First-principles data

Calculations on Bi1 La7 N2 Sb2 in No. 139 with r2SCAN+rVV10 yield a mean La Bader volume of 24.4 Å³, a mean Bi Bader volume of 40.4 Å³, a mean Sb Bader volume of 48.5 Å³ and a mean N Bader volume of 14.3 Å³.
With r2SCAN meta-GGA, we obtain for Au1 Bi1 Pd4 in No. 12 a mean Pd Bader volume of 16.2 Å³, a mean Au Bader volume of 18.3 Å³ and a mean Bi Bader volume of 18.4 Å³.